First-principles data

Formula, Symmetry, Functional, Remark, Result, experiment
Mn8Ba8O23, "Amm2, #38", r2SCAN+U, -, largest local moment 3.15 μ_B; μ0M 0.00 T; ferromagnetic stabilization energy relative to the lowest competing magnetic order -70 meV per magnetic atom, -
LaCa5, "P-6m2, #187", r2SCAN meta-GGA, -, largest local moment 0.32 μ_B; μ0M 0.00 T; abs((N_↑ − N_↓)/(N_↑ + N_↓)) at EF 0.00 %; ferromagnetic stabilization energy relative to the lowest competing magnetic order -29 meV per magnetic atom, -
NiMgGe2O6, "R3, #146", r2SCAN+U, -, largest local moment 1.70 μ_B; μ0M 0.00 T; ferromagnetic stabilization energy relative to the lowest competing magnetic order -2 meV per magnetic atom, -
Al2Cr5C3, "R-3m, #166", r2SCAN meta-GGA, -, largest local moment 1.64 μ_B; μ0M 0.00 T; abs((N_↑ − N_↓)/(N_↑ + N_↓)) at EF 0.00 %; ferromagnetic stabilization energy relative to the lowest competing magnetic order -63 meV per magnetic atom, -
MoHf3N4, "Pm-3m, #221", r2SCAN meta-GGA, -, largest local moment 1.04 μ_B; μ0M 0.21 T; abs((N_↑ − N_↓)/(N_↑ + N_↓)) at EF 21 %; ferromagnetic stabilization energy relative to the lowest competing magnetic order 18 meV per magnetic atom, -
CeNiC2, Amm2, r2SCAN meta-GGA, the magnetic order is undecided, largest local moment 0.76 μ_B; μ0M 0.00 T; abs((N_↑ − N_↓)/(N_↑ + N_↓)) at EF 0.00 %, -
Cu4MnS4, I-42m, r2SCAN meta-GGA, -, largest local moment 3.44 μ_B; μ0M 0.23 T; abs((N_↑ − N_↓)/(N_↑ + N_↓)) at EF 100 %; ferromagnetic stabilization energy relative to the lowest competing magnetic order 37 meV per magnetic atom, -
B2 RhMn, -, r2SCAN meta-GGA, the magnetic order is undecided, largest local moment 3.90 μ_B; μ0M 0.00 T; abs((N_↑ − N_↓)/(N_↑ + N_↓)) at EF 0.00 %; ferromagnetic stabilization energy relative to the lowest competing magnetic order -1 meV per magnetic atom, "RhMn (tetragonal CuAu (L1_0) type, P4/mmm): ordered moment 2.3 μB (for Mn, 77 K, neutron diffraction)"
Ga4Co2Er3, "P-6, #174", r2SCAN meta-GGA, 4f moments left out; the magnetic order is undecided, largest local moment 1.14 μ_B; μ0M 0.06 T; abs((N_↑ − N_↓)/(N_↑ + N_↓)) at EF 13 %, -
WTl2Cl6, "I4/mmm, #139", r2SCAN meta-GGA, the magnetic order is undecided, largest local moment 1.16 μ_B; μ0M 0.00 T, -
MoTl2F5, "Pnma, #62", r2SCAN+U, -, largest local moment 1.71 μ_B; μ0M 0.00 T; ferromagnetic stabilization energy relative to the lowest competing magnetic order -20 meV per magnetic atom, -
AlMn6Ge, "C2/m, #12", r2SCAN meta-GGA, -, largest local moment 3.54 μ_B; μ0M 0.00 T; abs((N_↑ − N_↓)/(N_↑ + N_↓)) at EF 0.00 %, -
Ca5Co3Si4O16, P-1, r2SCAN+U, the magnetic order is undecided, largest local moment 2.64 μ_B; μ0M 0.30 T; ferromagnetic stabilization energy relative to the lowest competing magnetic order -1 meV per magnetic atom, -
FeCu6O8, "Fm-3m, #225", r2SCAN+U+rVV10, the magnetic order is undecided, largest local moment 4.07 μ_B; μ0M 0.25 T; abs((N_↑ − N_↓)/(N_↑ + N_↓)) at EF 67 %; ferromagnetic stabilization energy relative to the lowest competing magnetic order -38.1 meV per magnetic atom, -
Ba2CeMnO5, Imma, r2SCAN+U, -, largest local moment 3.86 μ_B; μ0M 0.00 T; ferromagnetic stabilization energy relative to the lowest competing magnetic order -58 meV per magnetic atom, -
MgV4O10, Amm2, r2SCAN+U, -, largest local moment 0.70 μ_B; μ0M 0.00 T; ferromagnetic stabilization energy relative to the lowest competing magnetic order -7 meV per magnetic atom, -
V3CaO6, "C2, #5", r2SCAN+U, -, largest local moment 1.45 μ_B; μ0M 0.00 T; ferromagnetic stabilization energy relative to the lowest competing magnetic order -39 meV per magnetic atom, -
Ag2F5, P-1, HSE06 hybrid DFT, -, largest local moment 0.58 μ_B; μ0M 0.00 T, -
half-Heusler FeTiSb, -, r2SCAN meta-GGA, -, largest local moment 2.04 μ_B; μ0M 0.21 T; abs((N_↑ − N_↓)/(N_↑ + N_↓)) at EF 84 %, -
NbTi4Te8, "Cm, #8", r2SCAN+rVV10, the magnetic order is undecided, largest local moment 0.75 μ_B; μ0M 0.09 T; abs((N_↑ − N_↓)/(N_↑ + N_↓)) at EF 20 %; ferromagnetic stabilization energy relative to the lowest competing magnetic order 2 meV per magnetic atom, -
Fe6Ge2B, "P-62m, #189", r2SCAN meta-GGA, -, largest local moment 2.51 μ_B; μ0M 1.56 T; abs((N_↑ − N_↓)/(N_↑ + N_↓)) at EF 72.1 %; ferromagnetic stabilization energy relative to the lowest competing magnetic order 38 meV per magnetic atom, -
Pd13Ni2, "P-1, #2", r2SCAN meta-GGA, -, largest local moment 1.26 μ_B; μ0M 0.36 T; abs((N_↑ − N_↓)/(N_↑ + N_↓)) at EF 72 %; ferromagnetic stabilization energy relative to the lowest competing magnetic order 68 meV per magnetic atom, -
Fe2CoAl4, I4/mmm, r2SCAN meta-GGA, -, largest local moment 1.87 μ_B; μ0M 0.27 T; abs((N_↑ − N_↓)/(N_↑ + N_↓)) at EF 5 %, -
Zn4Pd4Gd3, "Immm, #71", r2SCAN meta-GGA, -, largest local moment 7.11 μ_B; μ0M 0.00 T; abs((N_↑ − N_↓)/(N_↑ + N_↓)) at EF 0.00 %; ferromagnetic stabilization energy relative to the lowest competing magnetic order -4 meV per magnetic atom, -